DFT results

When an O atom (bonded to 3 In and 1 Zn; to 4 In without the defect; 2.74 Å from the defect) at an O vacancy holding one H (charge -1; as H on metal; the missing O was bonded to 2 In and 1 Zn; nearest metals In at 1.4 Å, In at 2.0 Å, Zn at 3.1 Å, Zn at 3.2 Å and In at 3.7 Å) in amorphous In-Zn-O with In:Zn = 2:1 is calculated with LAK on r2SCAN geometries (remark: such values missed their lab check; a learned potential made the glass; metals trap two of the electrons, and in HSE06 such forms are almost never as stable as charge +1; includes a lasting rearrangement of the glass; the sign means little, as η is near 1), the C_Q(¹⁷O) is -1.49 MHz.